G₀W₀@r²SCAN, with the vacuum from r²SCAN gives the (001) surface plane of Ba₂HfO₄ in No. 139 an electron affinity χ of the lowest-energy surface from G_0W_0 of -0.31 eV and an ionisation energy of the most stable surface (G₀W₀) of 5.02 eV.
G₀W₀@r²SCAN, with the vacuum from r²SCAN predicts that the (001) surface plane of orthorhombic Ba₂SiO₄ in No. 62 has an electron affinity χ of the lowest-energy surface from G_0W_0 of -1.63 eV and an ionisation energy of the most stable surface (G₀W₀) of 5.85 eV.
G₀W₀@r²SCAN, with the vacuum from r²SCAN predicts that the (001) surface plane of Ba₂Zn(PO₄)₂ in No. 12 has an electron affinity χ of the lowest-energy surface from G_0W_0 of 1.16 eV and an ionisation energy of the most stable surface (G₀W₀) of 7.83 eV.
G₀W₀@r²SCAN, with the vacuum from r²SCAN gives the (010) surface plane of Sn₂Si₂O₇ in No. 2 an electron affinity χ of the lowest-energy surface from G_0W_0 of 2.67 eV and an ionisation energy of the most stable surface (G₀W₀) of 7.78 eV.